B3LYP-D4/C-PCM predicts that the intermediate in the aqueous cleavage of the Si-N bond of Si(OH)3-NH2 (a cluster model of silicon nitride) by water (no further explicit waters, etchant at 1 mol/L, associative path; at this point: adduct) has a Si-N distance (bond to the leaving group) of 1.990 Å.